LAK on r2SCAN geometries gives the P-4m2 phase of InAlP2 in which carbon substitutes for 12.5% of the indium atoms (1.4×10²¹ dopants per cm³) (ordered alloy, periodic neutral dopants, undoped r2SCAN lattice, site symmetry m, no SOC) (remark: not checked against measurements; another form is close in energy, and other methods may prefer it) a calculated mean energy of the minority-spin C p level in the gap above the valence band edge of 1.58 eV, a calculated bottom of the minority-spin C p level in the gap above the valence band edge of 1.36 eV, a calculated maximum energy of the minority-spin C p-derived gap states above the VBM of 1.68 eV, an electron filling of the spin-minority C p-derived gap level of 0.0 % and a C projection of the minority-spin C p-like in-gap band of 36 %.